Simulation summary

Within ωB97X-D3(BJ), the transition state of the gas-phase silylation Hf(N(CH3)2)4 + Si2H6 → Hf(N(CH3)2)3(SiH3) + SiH3N(CH3)2 (singlet path) is found to have a Si-N distance (forming bond) of 1.86 Å and a Mayer's bond order for the nascent silicon-nitrogen bond of 0.75.

A vacancy–vacancy defect pair (V_{Hf}–V_{O}) in monoclinic HfO2 (oxygen site having 3 hafnium neighbours, mean distance 2.08 Å, excess of spin-up over spin-down worth 1 μB at charge -1 and 0 μB at charge -2) was studied in HSE06 + one-dimensional multiphonon theory (remark: one charge is never the lowest (negative U); the carrier changes its orbital on the way; the host also self-traps holes; from an extrapolated curve; near or past the s-wave limit, so it only shows fast capture; such values missed their lab check badly, and real capture can be far faster), where its direct non-radiative multiphonon capture cross-section for holes at 300 K, defect initially in charge state -2 equals 3.3e-13 cm², its direct non-radiative multiphonon capture cross-section for holes at 150 K, defect initially in charge state -2 equals 7.3e-13 cm², its direct non-radiative multiphonon capture cross-section for holes at 450 K, defect initially in charge state -2 equals 2e-13 cm², its Cp (300 K, direct multiphonon capture, defect charge q = -2 before capture) equals 2.2e-06 cm³/s and its thermal activation energy of σp near 300 K, hole capture by the defect in charge state -2 equals -0.03 eV.